Computed values

| crystal | symmetry | system | method | remark | result |
|---|---|---|---|---|---|
| rubidium hexafluorostannate | P-3m1, trigonal | - | HSE06@PBE | - | calculated bandgap 7.77 eV |
| perovskite KTO | - | biaxially strained by -0.8% in the (001) plane | DFT (PBE) | - | strain energy per atom 2.314 meV/atom; average of the two in-plane principal stresses (tension taken as positive) -3.888 GPa |
| CuAu-ordered Ga0.5Al0.5As | - | - | DFT (LDA) | - | average electron effective mass 0.05 m_0 |
| N6NbTa2V3 | P-6, hexagonal | biaxially strained by +1% in the (0001) plane | DFT (PBEsol) | - | strain energy per atom 4.187 meV/atom; average of the two in-plane principal stresses (tension taken as positive) 6.692 GPa |
| BiCdGeP | R3m, rhombohedral | - | DFT (r2SCAN) | - | mean atomic volume 25.6 Å^3/atom |
| AsO10PSb2 | C2, monoclinic | - | DFT (PBE) | - | minimum first-shell distance around As 1.708 angstrom; longest As bond length in the first coordination shell 1.720 angstrom |
| TaVRe | Imma | -1% uniaxial strain along [001] | DFT (PBEsol) | - | mean atomic volume 15.3 Å^3/atom |
| GdZn2 | P6/mmm, hexagonal | at 3 GPa | DFT (PBEsol) | - | mean atomic volume 18.8 Å^3/atom |
| BGa2N4Sb | P-6m2, hexagonal | - | RPBE | - | DOS within ~0.2 eV of E_F 0.228 states/eV per atom |
| Ge5Si7 | Cm, monoclinic | - | GFN1-xTB (tight binding) | - | S-wave velocity of the polycrystalline material 3.481 km/s; Debye temperature derived from elastic moduli 406.3 K |
| Ba2O9SrTi3 | Pmm2, orthorhombic | - | rigid-ion Morse (force field) | doubtful; without LO-TO splitting | highest optical phonon frequency at Γ 698 cm^-1 |
| ordered In0.4Ga0.6Sb | I-4m2, tetragonal | - | DFT (PBEsol) | - | mean atomic volume 30.8 Å^3/atom |
| BiO3V | P4mm, tetragonal | - | MACE-MPA-0 (machine-learned potential) | without LO-TO splitting | highest optical phonon frequency at Γ 545 cm^-1 |
| antiperovskite CCdNi3 | Pm-3m, cubic | - | MACE-MPA-0 (machine-learned potential) | - | bulk modulus K 174 GPa |
| CdFeTe2 | P-4m2 | +1% biaxial strain in the (001) plane | DFT (PBEsol) | doubtful | DOS within ~0.4 eV of E_F 0.725 states/eV per atom |
| ordered SnHf0.5Ti0.5O3 | Amm2, orthorhombic | -1.2% uniaxial strain parallel to [001] | LAK | doubtful | average electron effective mass 1.21 m_0 |
| GeNi2ZnZr2 | Amm2, orthorhombic | - | MACE-MPA-0 (machine-learned potential) | - | mean atomic volume 15.3 Å^3/atom |
| manganese(II) selenide | P6_3/mmc, hexagonal | at 8 GPa | DFT (r2SCAN) | not the ground state | total magnetic moment per atom 2.46 μ_B/atom |
| YSc2In2N5 | Imm2 | +2% biaxial strain in the (001) plane | DFT (LDA) | - | mean atomic volume 12.4 Å^3/atom |
| CoAl4 | R-3m | - | DFT (PBE) | - | lattice parameter a 2.827 angstrom; length of lattice vector c 32.09 angstrom; crystallographic density D_x 3.743 g/cm3; mean nearest-neighbour distance 2.601 angstrom |
| CsF4LiZn | P4/mmm, tetragonal | - | DFT (r2SCAN) | - | average electron effective mass 0.55 m_0 |
| WSe2 | - | sheet, +6% uniaxial strain in its plane, at right angles to a shortest lattice vector | DFT (r2SCAN) | - | vacuum work function 5.07 eV |
| ordered Sn0.5Ge0.5Sb2Se4 | P1, triclinic | - | SevenNet-l3i5+D3(BJ) (machine-learned potential) | - | mean atomic volume 27.7 Å^3/atom |
| α-LiFeO2-type lithium indium oxide | - | biaxially strained by +2.4% in the (001) plane | DFT (PBEsol) | - | mean atomic volume 11.1 Å^3/atom |